Simulation summary

compound	space group	case	method	remark	result
Pt2Ru	I4/mmm, tetragonal	-	DFT (r2SCAN)	-	resistivity at 300 K 11.1 μΩ cm
AlIn4As5	R3m, rhombohedral	-	hybrid DFT (HSE06)	-	energy of formation -0.40 eV per atom
NaLiBe2Sb2	P-3m1	-	DFT (PBEsol)	-	density 4.157 g/cm³; mean distance to the nearest neighbour 2.628 Å; lattice constant a 4.129 Å; lattice constant c 7.887 Å; mean distance from the Sb site to its 3 nearest neighbours 2.477 Å
Lu2S2Te	P-3m1, trigonal	-	DFT (PBEsol)	-	elastic constant C13 51.90 GPa; elastic constant C33 104.0 GPa; elastic constant C44 42.67 GPa; Poisson's ratio (Hill average) 0.337; longitudinal speed of sound in a polycrystal 3.743 km/s; transverse speed of sound in a polycrystal 1.858 km/s
NiAgIn4	P4/mmm	at 1.5 GPa	hybrid DFT (HSE06)	-	lowest optical phonon at the zone centre (negative if imaginary) 73.53 cm⁻¹
Mg5S3Te2	I-4m2, tetragonal	-	DFT (PBEsol)	-	volume 26.4 Å³ per atom
LaLuCo2Si2	Imma	-1.2% uniaxial strain along [100]	DFT (PBEsol)	-	computed band gap 0.00 eV
Heusler AlCo2V	-	-	SevenNet-0 (machine-learned potential)	-	lowest optical phonon at the zone centre (negative if imaginary) 18.90 cm⁻¹
La3KCs2Te5Se	P1, triclinic	-	PET-MAD-S 1.6 (machine-learned potential)	-	shear modulus (Hill average) 15.98 GPa; Young's modulus (Hill average) 40.13 GPa; highest zone-centre vibration of the computed cell 136.9 cm⁻¹; energy of mixing from Cs2KLa3Te6 and Cs2KLa3Se6 in the C2/m structure 2.725 meV/atom; Poisson's ratio (Hill average) 0.256; longitudinal speed of sound in a polycrystal 3.165 km/s
In4Ni	Pm-3m, cubic	-	SCAN	-	density of states within about 0.2 eV of the Fermi level 0.502 states/eV per atom
MgSr5	R32, rhombohedral	-	HSE12	doubtful: the average over energy may be far from the value at the Fermi level itself, and can even change the other way	density of states within about 0.2 eV of the Fermi level 0.861 states/eV per atom
CuAuSrSi2	I-4m2, tetragonal	-	DFT (r2SCAN)	-	energy of formation -0.45 eV per atom
Cs3Fr2HBr4	Cm, monoclinic	-	DFT (r2SCAN)	-	highest zone-centre vibration of the computed cell 420.3 cm⁻¹
IrRuSc2	P4/mmm, tetragonal	-	DFT (PBEsol)	-	elastic constant C44 69.92 GPa; Drude plasma energy (mean over directions) 6.196 eV; Drude plasma energy (in the basal plane) 6.125 eV; Drude plasma energy (along c) 6.336 eV; resistivity times mean free path, ρλ (mean over directions) 9.803 10⁻¹⁶ Ω m²; resistivity times mean free path, ρλ (in the basal plane) 9.721 10⁻¹⁶ Ω m²
Al2In3As5	R3m, rhombohedral	ε_[0001] = +1.5%, uniaxial	DFT (r2SCAN)	without LO-TO splitting	top optical phonon 360 cm⁻¹
In4BPSb4	R3m, rhombohedral	-	DFT (r2SCAN)	-	lowest optical phonon at the zone centre (negative if imaginary) 26.95 cm⁻¹